C16H14IN3O2 in P1 was studied in r2SCAN+rVV10, where its mean net atomic charge of C from Bader analysis equals 0.18 e, its mean net atomic charge of H from Bader analysis equals 0.07 e, its mean net atomic charge of O from Bader analysis equals -1.16 e, its mean net atomic charge of N from Bader analysis equals -0.55 e and its mean net atomic charge of I from Bader analysis equals 0.08 e.

Ni2RhGe in Fmmm was studied in r²SCAN, where its mean net atomic charge of Ni from Bader analysis equals 0.04 e, its mean net atomic charge of Rh from Bader analysis equals -0.43 e and its mean net atomic charge of Ge from Bader analysis equals 0.35 e.

Ti4TaIn3 in I4/mmm was studied in r²SCAN, where its mean net atomic charge of Ti from Bader analysis equals 0.96 e, its mean net atomic charge of Ta from Bader analysis equals -0.94 e and its mean net atomic charge of In from Bader analysis equals -0.96 e.

Cu3CrSe4 in I-42m was studied in r²SCAN, where its mean net atomic charge of Cu from Bader analysis equals 0.49 e, its mean net atomic charge of Cr from Bader analysis equals 1.19 e and its mean net atomic charge of Se from Bader analysis equals -0.67 e.

Within r²SCAN, La2TaMoN5 in P21 is found to have a mean net atomic charge of La from Bader analysis of 1.91 e, a mean net atomic charge of Ta from Bader analysis of 2.34 e, a mean net atomic charge of Mo from Bader analysis of 1.81 e and a mean net atomic charge of N from Bader analysis of -1.59 e.

Within r²SCAN, HfV3B4 in Pmm2 is found to have a mean net atomic charge of Hf from Bader analysis of 1.42 e, a mean net atomic charge of V from Bader analysis of 1.02 e and a mean net atomic charge of B from Bader analysis of -1.12 e.

Pd4InSb12 in Im-3 was studied in r2SCAN+rVV10, where its mean net atomic charge of Pd from Bader analysis equals -0.51 e, its mean net atomic charge of In from Bader analysis equals 0.41 e and its mean net atomic charge of Sb from Bader analysis equals 0.13 e.

Sr(OH)Cl in P63mc was studied in r²SCAN, where its mean net atomic charge of Sr from Bader analysis equals 1.64 e, its mean net atomic charge of O from Bader analysis equals -1.37 e, its mean net atomic charge of H from Bader analysis equals 0.56 e and its mean net atomic charge of Cl from Bader analysis equals -0.83 e.

Within r2SCAN+U, CuMg2TeO6 in P1 is found to have a mean net atomic charge of Cu from Bader analysis of 1.28 e, a mean net atomic charge of Mg from Bader analysis of 1.76 e, a mean net atomic charge of Te from Bader analysis of 3.40 e and a mean net atomic charge of O from Bader analysis of -1.37 e.

antiperovskite Lu3AlC was studied in r²SCAN, where its mean net atomic charge of Lu from Bader analysis equals 1.49 e, its mean net atomic charge of Al from Bader analysis equals -2.13 e and its mean net atomic charge of C from Bader analysis equals -2.34 e.

Within r2SCAN+U, Sr2NiTeO6 in P21/c is found to have a mean net atomic charge of Sr from Bader analysis of 1.64 e, a mean net atomic charge of Ni from Bader analysis of 1.40 e, a mean net atomic charge of Te from Bader analysis of 3.42 e and a mean net atomic charge of O from Bader analysis of -1.35 e.

Within r²SCAN, AcGaRuO6 in P-31c is found to have a mean net atomic charge of Ga from Bader analysis of 2.01 e, a mean net atomic charge of Ac from Bader analysis of 2.43 e, a mean net atomic charge of Ru from Bader analysis of 2.27 e and a mean net atomic charge of O from Bader analysis of -1.12 e.

Within r²SCAN, Sc2ZrRu5Si2 in P4/mbm is found to have a mean net atomic charge of Sc from Bader analysis of 1.64 e, a mean net atomic charge of Zr from Bader analysis of 1.50 e, a mean net atomic charge of Ru from Bader analysis of -1.24 e and a mean net atomic charge of Si from Bader analysis of 0.71 e.

Within r2SCAN+rVV10, C17H18FeO in P1 is found to have a mean net atomic charge of Fe from Bader analysis of 0.83 e, a mean net atomic charge of H from Bader analysis of 0.06 e, a mean net atomic charge of C from Bader analysis of -0.04 e and a mean net atomic charge of O from Bader analysis of -1.22 e.

Within r²SCAN, YPdSi in Pmmn is found to have a mean net atomic charge of Y from Bader analysis of 1.73 e, a mean net atomic charge of Pd from Bader analysis of -1.17 e and a mean net atomic charge of Si from Bader analysis of -0.56 e.

Within r2SCAN+U, NpNbO4 in C2/c is found to have a mean net atomic charge of Np from Bader analysis of 2.27 e, a mean net atomic charge of Nb from Bader analysis of 2.77 e and a mean net atomic charge of O from Bader analysis of -1.26 e.

Within r²SCAN, C15 TbMn2 is found to have a mean net atomic charge of Tb from Bader analysis of 1.22 e and a mean net atomic charge of Mn from Bader analysis of -0.61 e.

Ti4Nb2In in C2/m was studied in r²SCAN, where its mean net atomic charge of Ti from Bader analysis equals 0.61 e, its mean net atomic charge of Nb from Bader analysis equals -0.62 e and its mean net atomic charge of In from Bader analysis equals -1.21 e.

Within r²SCAN, orthorhombic CaZrO3 in Pnma is found to have a mean net atomic charge of Ca from Bader analysis of 1.60 e, a mean net atomic charge of Zr from Bader analysis of 2.65 e and a mean net atomic charge of O from Bader analysis of -1.42 e.

HfZr2Pd4P4 in Pm was studied in r²SCAN, where its mean net atomic charge of Hf from Bader analysis equals 1.84 e, its mean net atomic charge of Zr from Bader analysis equals 1.72 e, its mean net atomic charge of Pd from Bader analysis equals -0.38 e and its mean net atomic charge of P from Bader analysis equals -0.94 e.

Ca6PtSb2 in P-62m was studied in r2SCAN+rVV10, where its mean net atomic charge of Ca from Bader analysis equals 1.30 e, its mean net atomic charge of Pt from Bader analysis equals -3.36 e and its mean net atomic charge of Sb from Bader analysis equals -2.23 e.

zinc-blende GeSi in F-43m was studied in r²SCAN, where its mean net atomic charge of Ge from Bader analysis equals -0.35 e and its mean net atomic charge of Si from Bader analysis equals 0.35 e.

Mg2Zr3NiIr2Al in Amm2 was studied in r²SCAN, where its mean net atomic charge of Mg from Bader analysis equals 1.50 e, its mean net atomic charge of Zr from Bader analysis equals 1.50 e, its mean net atomic charge of Ni from Bader analysis equals -3.00 e, its mean net atomic charge of Ir from Bader analysis equals -2.90 e and its mean net atomic charge of Al from Bader analysis equals 1.31 e.

Within r²SCAN, MgTa3B8 in P6/mmm is found to have a mean net atomic charge of Mg from Bader analysis of 1.67 e, a mean net atomic charge of Ta from Bader analysis of 1.55 e and a mean net atomic charge of B from Bader analysis of -0.79 e.